First-principles data

formula, space group, method, mean atomic volume [Å3/atom]
cubic AgW3, Pm-3m, r²SCAN, 15.9
monoclinic TiZr2Mg3N6, C2/m, r²SCAN, 10.9